Calculated properties

beta-Ga2O3 (C2/m), Li on Ga's site next to S on O's site, charge 0, on the Ga site with 4 O at 1.84 to 1.87 Å and the O site with 3 Ga at 1.84 to 1.94 Å / DFT (r2SCAN) / QTAIM charge of a single Ga atom 3.8 Å away from the defect centre: 1.88 e / QTAIM charge of a single O atom 4.3 Å away from the defect centre: -1.31 e / QTAIM charge of a single O atom 4.4 Å away from the defect centre: -1.29 e